a-SiO<sub>2</sub> on a-InGaZnO<sub>4</sub> (model 2), O atom (bonded to 1 Ga at 2.05 Å, 2 Zn at 2.05 to 2.13 Å and 1 In at 2.09 Å; 2.9 Å from the defect's centre; 6.2 Å into the amorphous InGaZnO4 from the interface) at an O vacancy with added F (charge +1; 3.5 Å into the amorphous InGaZnO4 from the interface) in a stack; r2SCAN ΔSCF on HSE06 geometries (remark: atoms' shifts narrowly missed their lab check; one small model of the interface); O 1s XPS peak shift toward higher binding energy from the average position inside the amorphous InGaZnO<sub>4</sub> before the defect is introduced 0.08 eV
monoclinic Ga<sub>2</sub>O<sub>3</sub>, complex formed by a Ca dopant on a Ga site and interstitial H, charge 0, on the Ga site with 6 O at 1.94 to 2.07 Å, atom: O with 2 Ga at 1.79 to 1.80 Å and 1 Ca at 2.15 Å, 2.2 Å from the defect; HSE06 ΔSCF on r2SCAN geometries (remark: such values missed their lab check); O 1s XPS chemical shift vs. the equivalent site in the defect-free crystal -0.75 eV; O 1s core-level binding energy shift relative to the average over O sites in the perfect crystal -0.62 eV